| Compound | Symmetry | Theory | Remark | Debye temperature derived from elastic moduli [K] |
|---|---|---|---|---|
| orthorhombic WPt2Si3 | Pmc2_1, #26 | MACE-MPA-0 (machine-learned potential) | - | 357.4 |
| ScGe2 | P21/m | r2SCAN | - | 394.9 |
| triclinic Fe4P2O11 | P-1, #2 | SevenNet-l3i5 (machine-learned potential) | not the ground state | 573.8 |
| monoclinic MnPd5 | C2/m, #12 | PET-OMat-S (machine-learned potential) | not the ground state | 285.8 |
| orthorhombic In4AlP2Sb3 | Imm2, #44 | PBEsol | - | 236.8 |
| monoclinic Zr2In | C2/m, #12 | PBEsol | - | 230.0 |
| Ni3CuSn3 | Cm | PBEsol | - | 278.9 |
| orthorhombic Ta2CoSi2 | Immm, #71 | PBEsol | doubtful: it relaxed to a cell whose proportions differ from the given one's by over 8% | 484.8 |
| monoclinic Y5SiSe5 | C2/m, #12 | PBEsol | - | 321.6 |
| monoclinic VB3 | C2/m, #12 | r2SCAN | - | 1242 |
| hexagonal NbNi3 | P6_3/mmc, #194 | PBEsol | - | 481.3 |
| MgHg3STe3 | Amm2 | PET-MAD-S 1.6 (machine-learned potential) | - | 135.7 |